Formula & Case & Method & Remark & Migration energy of the S–vacancy pair on Cu sites along [$\bar{1}$01] [eV] & Migration energy of the S–vacancy pair on Cu sites along [1$\bar{2}$1] [eV] & Sulfur interstitial or interstitialcy migration barrier in the [$\bar{1}$01] direction [eV] & Sulfur interstitial or interstitialcy migration barrier in the [1$\bar{2}$1] direction [eV] \\
\hline
S diffusion along the coincidence interface of Cu(111) with N-terminated wurtzite AlN(000-1) & 13:9 surface unit cells, twist angle 13.9°, in-plane strain in AlN of -2.2% and -2.2% & RPBE & the same calculation in r2SCAN missed its lab check; an idealized interface; the cell's two interfaces act on each other across the thin layer & 1.28 & 1.28 & 0.61 & 0.61 \\